[ωB97X-D3(BJ)] the transition state of the gas-phase ligand exchange RuCl2(CO)3 + BH3 → RuHCl(CO)3 + BH2Cl, singlet path, step 2 of 2: B-Cl distance (bond that the reaction forms) = 1.81 Å, B-Cl Mayer bond order (bond that the reaction forms) = 0.99
[ωB97X-D3(BJ)] intermediate complex in the ligand exchange InCl3 + BH3 → InHCl2 + BH2Cl in the gas phase, singlet, both breaking and forming bonds present: B-Cl distance (bond that the reaction forms) = 2.01 Å, B-Cl Mayer bond order (bond that the reaction forms) = 0.73
[ωB97X-D3(BJ)] gaseous BClBr⁺, singlet, cation of: bromochloroboron: B-Cl distance = 1.613 Å, B-Br distance = 1.759 Å, Br-B-Cl angle = 180 degrees
[ωB97X-D3(BJ)] gaseous BCl2(NCO)⁻, doublet, anion of: dichloro(isocyanato)borane: B-Cl distance (center to ligand) = 1.853 Å, B-N distance = 1.468 Å, Cl-B-Cl angle = 113 degrees, Cl-B-N angle = 113 degrees
[ωB97X-D3(BJ)] intermediate of the gas-phase ligand exchange ScCp2Cl + BH3 → ScHCp2 + BH2Cl, singlet, both breaking and forming bonds present: B-Cl distance (bond that the reaction forms) = 1.96 Å, B-Cl Mayer bond order (bond that the reaction forms) = 0.69
[ωB97X-D3(BJ)] gaseous BCl2, name: boron dichloride: B-Cl distance (center to ligand) = 1.723 Å, Cl-B-Cl angle = 125 degrees
[ωB97X-D3(BJ)] gaseous BCl(NEtMe)⁺, singlet, cation of: chloro(ethylmethylamido)boron: B-Cl distance = 1.636 Å, B-N distance = 1.320 Å, Cl-B-N angle = 178 degrees
[ωB97X-D3(BJ)] intermediate complex in the ligand exchange Ta(CH3)3Cl2 + BH3 → TaH(CH3)3Cl + BH2Cl in the gas phase, singlet, both breaking and forming bonds present: B-Cl distance (bond that the reaction forms) = 1.87 Å, B-Cl Mayer bond order (bond that the reaction forms) = 0.92
[ωB97X-D3(BJ)] encounter complex for gas-phase conversion of WOCl4 and BH3 into WH(O)Cl3 and BH2Cl by ligand exchange, singlet state: B-Cl distance (bond that the reaction forms) = 3.28 Å, B-Cl Mayer bond order (bond that the reaction forms) = 0.00